DFT results

1. SiMe2(NMe2)2 adsorbed on W(110), with half a layer of O in threefold hollows (2×1), molecular adsorption, coverage 0.88 nm⁻²: r2SCAN+rVV10 shortest interfacial N-W bond, adsorbate N to substrate W 2.37 Å, shortest interfacial Si-O bond, adsorbate Si to substrate O 1.98 Å, largest Si-N bond length change upon adsorption 0.195 Å, largest C-N bond length change upon adsorption 0.047 Å, largest Si-C bond length change upon adsorption 0.032 Å